Calculated properties

DFT-HSE06 run on O vacancy with 2 added F atoms near the monoclinic HfO2(001)/amorphous SiO2 interface, d = 0.7 Å from interface 1 into m-HfO2 (remark: one site in one model; not checked against measurements) finished: binding energy (positive if bound) relative to 2 separate atoms of interstitial F 3.4 Å into the monoclinic HfO2 (Fermi level at mid-gap of monoclinic HfO2) = 4.89 eV, binding energy (positive if bound) relative to 2 separate atoms of interstitial F 3.4 Å into the monoclinic HfO2 (Fermi level at the CBM of monoclinic HfO2) = 1.95 eV